Within DFT-LDA, rhombohedral COS [R3m] (at 3 GPa) is found to have a computed band gap of 4.00 eV.
tetragonal Mg2ScCu3 [P4/mmm] was studied in SG4, where its computed band gap equals 0.00 eV.
Within r2SCANh, orthorhombic LiFeF4 [Cmmm] is found to have a computed band gap of 3.72 eV.
Within PBEsol+SOC, monoclinic NiWS4 [P2/c] is found to have a computed band gap of 0.00 eV.
Within hybrid DFT (HSE06), tetragonal Mg2HfZr3In6 [I4mm] (at 3 GPa) is found to have a computed band gap of 0.00 eV.
orthorhombic NbW [Cmmm] (at 10 GPa) was studied in DFT-LDA, where its computed band gap equals 0.00 eV.
Within DFT (PBEsol), TiAg [P-3m1] (2 + 2 superlattice) is found to have a computed band gap of 0.00 eV.
Within TM, rutile NbO2 [P42/mnm] (on the lattice of MoO2) is found to have a computed band gap of 0.00 eV. Measurements on unstrained NbO2 (I41/a) find a band gap of 0.88 eV.
Within hybrid DFT (HSE06), tetragonal BeHgZn2S4 [I-42m] is found to have a computed band gap of 2.81 eV.
monoclinic Zr2AlN [C2/m] was studied in r2SCAN+D3(BJ)-ATM+SOC, where its computed band gap equals 0.00 eV.
Within N12-SX, CaAl2P2 [R-3m] (on the lattice of CaAl2As2) is found to have a computed band gap of 0.73 eV.
rhombohedral Fr4ZnAsP [R3m] was studied in DSH, where its computed band gap equals 1.39 eV.